Simulation summary

We ran DFT (r2SCAN) on an O atom (bonded to 3 In and 1 Ga at 2.04 to 2.17 Å) in amorphous-phase InGaZnO4 (pristine structure from quench run 6) (remark: such values missed their lab check; a learned potential made the glass) and found that its oxygen-17 quadrupolar coupling C_Q is 2.01 MHz and its electric field gradient asymmetry parameter is 0.34.